* Ga2 Mn1 O4 in I4̄, Pb(Ga) defect (site 2 of 2), substituted fraction x = 1/10: DFT (PBEsol) substitutional energy 2.8 eV
* As2 Sn2 Te5 in P3̄m1, I(Te) defect (next to 3 As), substituted fraction x = 1/20: vdW-DF3-opt1 (remark: doubtful: it includes the strain energy of another functional's geometry) substitutional energy -0.1 eV
* InVO₄-V, W(V) defect, substituted fraction x = 1/4: DFT (PBEsol) substitutional energy 0.3 eV
* D022 VAl₃, Pd(Al) defect (site 1 of 2), substituted fraction x = 1/27: BLYP (remark: doubtful: it includes the strain energy of another functional's geometry) substitutional energy 0.2 eV
* C1 Hf3 P1 in Cmcm, S(C) defect, substituted fraction x = 1/6: r²SCAN+SOC (remark: doubtful: it includes the strain energy of another functional's geometry) substitutional energy -0.2 eV
* S7 Sc5 in C2/m, Se(S) defect (site 4 of 4), substituted fraction x = 1/21: r²SCAN+D3(BJ)-ATM substitutional energy 0.7 eV
* Cu1 O6 Po1 Ra2 in Fm3̄m, Se(Po) defect, substituted fraction x = 1/4: DFT (PBEsol) (remark: doubtful) substitutional energy 0.4 eV
* TiMo2S3Se3 in Cm, Bi substituting for S (next to 1 Mo and 2 Ti), 1 in 9: r²SCAN+D3(BJ)-ATM substitutional energy 2.3 eV
* MnGa2Se4 in I-4, Cr substituting for Mn, 1 in 5: r²SCAN+rVV10 substitutional energy 1.1 eV
* Ga5Al3P5As3 in P1, Si substituting for Al (next to 1 As, 1 Ga and 2 P), 1 in 6: HSE06 hybrid DFT (remark: doubtful: it includes the strain energy of another functional's geometry) substitutional energy 1.5 eV
* α-Ta2C in P-3m1, Bi substituting for Ta, 1 in 18: r²SCAN+SOC (remark: doubtful: it includes the strain energy of another functional's geometry) substitutional energy 5.9 eV
* B2 Nb1 Zr1 in C2, Ga(B) defect (9-fold site), substituted fraction x = 1/14: r2SCAN meta-GGA substitutional energy 1.8 eV
* P3 Pd4 Sr2 in I4̄m2, Cl(P) defect (4-fold site), substituted fraction x = 1/15: WC (remark: doubtful: it includes the strain energy of another functional's geometry) substitutional energy 0.1 eV
* As3 Ge1 Rh6 Sr1 in P6̄m2, P(As) defect, substituted fraction x = 1/9: r2SCAN meta-GGA substitutional energy -0.4 eV
* Ca7 Sr1 in Fm3̄m, Zr(Sr) defect, substituted fraction x = 1/4: r2SCAN meta-GGA substitutional energy 1.7 eV
* Rh3 Ti5 in P6₃/mcm, Mo(Ti) defect (8-fold site), substituted fraction x = 1/20: SCAN (remark: doubtful: it includes the strain energy of another functional's geometry) substitutional energy 0.8 eV
* CdI2-type HfTe₂, Ga(Hf) defect, substituted fraction x = 1/9: HSE06 hybrid DFT (remark: doubtful: it includes the strain energy of another functional's geometry) substitutional energy 3.2 eV
* O5 V2 in P1̄, Y(V) defect (5-fold site), substituted fraction x = 1/8: r²SCAN+rVV10 (remark: doubtful: it includes the strain energy of another functional's geometry) substitutional energy 1.2 eV
* Ge1 Sb2 Te4 in R3m, Pd(Ge) defect, substituted fraction x = 1/7: r2SCAN meta-GGA (remark: doubtful: it includes the strain energy of another functional's geometry) substitutional energy 0.3 eV
* Au1 Ir1 Rh1 Zn3 Zr3 in P3, Ag(Ir) defect, substituted fraction x = 1/6: N12 (remark: doubtful: it includes the strain energy of another functional's geometry) substitutional energy 1.7 eV
* Cu2 O8 Sr5 in I4/mmm, Pb(Sr) defect (site 2 of 2), substituted fraction x = 1/15: rev-vdW-DF2 (remark: doubtful: it includes the strain energy of another functional's geometry) substitutional energy 3.8 eV
* Ga4 Sb2 Sn1 Te1 in I4̄2m, As(Te) defect, substituted fraction x = 1/4: HSE06 hybrid DFT substitutional energy 0.6 eV
* As1 Ce1 Ni1 in P6̄m2, Sb(As) defect, substituted fraction x = 1/8: PET-OMat-S (machine-learned potential) substitutional energy 1.0 eV
* As2 Ga7 P1 Sb4 in Cm, Se(As) defect (site 2 of 2), substituted fraction x = 1/6: DFT-LDA (remark: doubtful: it includes the strain energy of another functional's geometry) substitutional energy 0.0 eV